* SiHMe3 adsorbed on bare C54-TiSi2(001), coverage 0.64 per nm², intact: r2SCAN+rVV10 (remark: the thin slab distorts; the surface is metastable, as it has a lower form; at best metastable, as a reacted form is lower in r2SCAN+rVV10) d_min(H_ads-Ti_surf) 1.93 Å, largest change in Si-H bond length on adsorption 0.018 Å, largest change in Si-C bond length on adsorption -0.011 Å